Within hybrid DFT (HSE06), NH4PbI3 (Pnma) is found to have a computed band gap of 3.13 eV.